Simulation summary

## Sr2AuNpS5 in Cmc21
DFT-r2SCAN results
volume: 24.2 Å^3/atom

## CuPO3 in C2/m
DFT-r2SCAN results
volume: 13.8 Å^3/atom